Simulation summary

hexagonal Co (cobalt metal) in P6_3/mmc, fluorine interstitial, FM, lowest-energy site, F coordinated by 6 Co
functional: RPBE
ħω_min of the three F normal modes (frozen host): 38 meV
F vibrational energy ħω (middle of three modes, frozen host lattice): 44 meV
ħω_max of the three F modes (fixed host): 44 meV

trigonal Nb2N (niobium subnitride) in P-31m, fluorine interstitial, ground-state configuration, F adjacent to 4 Nb and 3 N
functional: DFT (r2SCAN)
ħω_min of the three F normal modes (frozen host): 47 meV
F vibrational energy ħω (middle of three modes, frozen host lattice): 53 meV
ħω_max of the three F modes (fixed host): 78 meV

tetragonal Ta4N3 in I4/mmm, fluorine interstitial, another low-energy configuration, substitutional F on the N sublattice with the ejected N left off-lattice, F with 5 Ta and 4 N neighbors and 0.66 Å from the closest N site of the perfect crystal
functional: DFT (r2SCAN)
ħω_min of the three F normal modes (frozen host): 31 meV
F vibrational energy ħω (middle of three modes, frozen host lattice): 38 meV
ħω_max of the three F modes (fixed host): 64 meV

cubic HfC (hafnium(IV) carbide) in Fm-3m, bound F–vacancy pair, with the vacancy on the C site,, F adjacent to 6 Hf
functional: DFT (r2SCAN)
ħω_min of the three F normal modes (frozen host): 31 meV
F vibrational energy ħω (middle of three modes, frozen host lattice): 31 meV
ħω_max of the three F modes (fixed host): 31 meV